Calculated properties

cubic KTaO3, (001) biaxial strain, ε_∥ = -3%, ε_⊥ = 0 by r2SCAN meta-GGA → energy relative to the unstrained cell 44.58 meV/atom, mean in-plane stress, positive in tension -19.80 GPa
tetragonal TiPdZn2 (P4/mmm), ε_biax = +1.6% in the (100) plane by DFT (PBEsol) → lattice constant c 6.521 Å, density 8.171 g/cm³, mean distance to the nearest neighbour 2.633 Å, shortest distance from Pd to its first shell of neighbours 2.600 Å, longest distance from Pd to its first shell of neighbours 2.600 Å, strain normal to the (100) plane -2.520 %